{"compound": "elementary step RhCl(PF3)2* → Rh(PF3)2* + Cl* on Al-covered Rh(111) with 11.4 preadsorbed Al atoms per nm²", "system": "1.57 nm² cell", "method": "rev-vdW-DF2", "remark": "the surface itself rearranges; counts from the reactant's rearranged layer; the top may be too high, as its layer is in a higher form than the reactant's; the search may have missed a lower arrangement of the layer", "transition-state Rh–Cl bond length for the bond being broken [angstrom]": 3.10, "abs(ν_imag) at the TS, rigid slab [1/cm]": 56, "q_Bader(ads) at the TS [e]": -2.29, "zero-point energy contribution to the forward activation barrier [eV]": -0.01}